adsorbate-free Ni (111) facet, surface Ni atom (bonded to 9 Ni, and to O and C of the adsorbate; 0.1 Å above the adsorbate-free surface's top heavy atom) beside the adsorbed product of the step CoCp(CO)2 → Co(C5H5)(CO)* + CO*, coverage 1.20 per nm²; RPBE ΔSCF on r²SCAN+rVV10 geometries (remark: its lab check passed, but had no case like this; its calibration, in a metal, may not carry over; the product may have lower forms; about the mean of a spin-split line); Ni 2p3/2 BE (vs. EF, one-point calibration to experiment): 851.96 eV
bare NiSi(010), in the setting Pnma, whose b is the shortest axis, surface Ni atom (bonded to 4 Si, and to Sn of the adsorbate; 0.1 Å above the adsorbate-free surface's top heavy atom) beside reacted Sn(NMe2)4 (split into C6H18N3Sn (on Ni and Si) and C2H6N (on Si)), coverage 0.44 per nm²; PBEsol ΔSCF on r²SCAN+rVV10 geometries (remark: its lab check passed, but had no case like this; the thin slab distorts; the surface is metastable, as it has a lower form; its calibration, in a metal, may not carry over; other products may be lower); Ni 2p3/2 BE (vs. EF, one-point calibration to experiment): 853.16 eV
clean NiAl(110) surface, surface Ni atom (bonded to 6 Al and 3 Ni, and to W of the adsorbate; 0.2 Å below the adsorbate-free surface's top heavy atom) beside intact adsorbed WCl6, coverage 1.08 per nm²; RPBE ΔSCF on r²SCAN+rVV10 geometries (remark: its lab check passed, but had no case like this; partly dissociated, with a bond stretched by over 18%; may be in another magnetic state; at best metastable, as a reacted form is lower); Ni 2p3/2 BE (vs. EF, one-point calibration to experiment): 852.93 eV; ΔBE(Ni 2p3/2) vs. the substrate peak: 0.05 eV
α-cristobalite SiO2(101) slab with single (Q3) silanols at a coverage of 4.9 nm⁻², Ni atom (in HNiS; bonded to S, and to 2 O of the surface) of the adsorbed product of the step O-Ni(C5H5)* + H2S → O-Ni(SH)* + CpH (earlier: NiCp2 binds at O-H and loses Cp as CpH), coverage 0.61 per nm²; HSE06 ΔSCF on r²SCAN+rVV10 geometries (remark: its lab check passed, but had no case like this; its calibration, in a metal, may not carry over; the product may have lower forms; less sure, as electrons probably drifted into a level that the hole pulls down; about the mean of a spin-split line; functionals disagree widely; less sure for a transition metal in a compound); Ni 2p3/2 BE (vs. E_vac of the adsorbate-free surface, one-point calibration to experiment): 862.22 eV